Computed values

B20 RhSn was studied in DFT-PBE, where its formation energy equals -0.44 eV/atom. Within r2SCAN+rVV10, Li4I3Br (I-42m) is found to have a calculated density of 3.35 g/cc, an energy relative to the most stable decomposition products of 10 meV per atom and a cohesive energy (E_coh) of 2.98 eV/atom. Within optB86b-vdW, BaTcSi (barium technetium silicide) (P4/nmm) is found to have a formation energy of -0.28 eV/atom. dimercury(I) monofluorophosphate (Hg₂PO₃F) (Ibam) was studied in r2SCAN+rVV10, where its calculated density equals 6.85 g/cc, its energy relative to the most stable decomposition products equals -14 meV per atom and its cohesive energy (E_coh) equals 3.75 eV/atom. Within DFT-r2SCAN, CoPd₅P (cobalt palladium phosphide) (P4/mmm) is found to have a B0 of 179 GPa. Li₄NbSe₂Cl₃ (R3m) was studied in vdW-DF-cx, where its theoretical electronic band gap equals 1.33 eV. Within DFT-r2SCAN, Ba2PuPoO6 (C2/m) is found to have a largest local moment of 3.58 Bohr magnetons, a magnetic polarization J of 0.00 T and a ferromagnetic stabilization energy relative to the lowest competing magnetic order of -1 meV per magnetic atom. K₂Na₄(O₂)₃ (P6̄m2) was studied in DFT-HSE06, where its net magnetic moment μ equals 0.00 Bohr magnetons per atom. KFeN (potassium iron nitride) (P4/nmm) was studied in r2SCAN+rVV10 (remark: the magnetic order is undecided), where its largest local moment equals 2.23 Bohr magnetons, its magnetic polarization J equals 0.00 T, its magnitude of the spin polarisation P at the Fermi energy equals 0.0 % and its ferromagnetic stabilization energy relative to the lowest competing magnetic order equals -1 meV per magnetic atom. Ba₃I₅Cl (P2₁/m) was studied in DFT-PBE, where its formation energy equals -1.93 eV/atom. La₄Cr₃O₆I₆ (Pm) was studied in r2SCAN+U (remark: the magnetic order is undecided), where its largest local moment equals 3.72 Bohr magnetons, its magnetic polarization J equals 0.10 T and its ferromagnetic stabilization energy relative to the lowest competing magnetic order equals -53.4 meV per magnetic atom. technetium(III) bromide (TcBr₃) (Pmmn) was studied in r2SCAN+rVV10, where its largest local moment equals 1.01 Bohr magnetons, its magnetic polarization J equals 0.00 T and its ferromagnetic stabilization energy relative to the lowest competing magnetic order equals -33 meV per magnetic atom.